First-principles data

## Ca2LaTaO6 (R-3)
r2SCAN results
volume: 14.5 Å³ per atom

## Mo3RhAl4 (Cmmm), on the lattice of Ru3RhAl4
HSE06 results
density of states within about 0.2 eV of the Fermi level: 0.432 states/eV per atom

## TiAuCuZn (F-43m)
PET-OMat-S (machine-learned potential) results
bulk modulus: 129 GPa

## NbTe2Br2 (P-1, no. 2), (001) plane strained biaxially by +3%
rVV10 results
remark: without LO-TO splitting
top optical phonon: 243 cm⁻¹

## GeGaAsS (P3m1, no. 156)
rev-vdW-DF2 results
remark: doubtful
mean electron mass: 0.18 electron masses

## In8NP7 (P-4m2, no. 115)
AM05 results
remark: doubtful: it includes the strain energy of another functional's geometry
energy of formation: -0.14 eV per atom

## TiWPtAl3 (Amm2, no. 38)
HSE06 results
volume: 15.0 Å³ per atom

## ZnAl2Te4 (P-42m)
LDA (VWN) results
calculated smallest direct gap: 1.445 eV